First-principles data

Cd6S4SeTe (Cm) by DFT-PBEsol → volume 26.7 A^3/atom
Ca$_2$Pd$_3$AgIn$_4$ (P$\bar{4}$m2) by DFT-PBEsol → volume 22.0 A^3/atom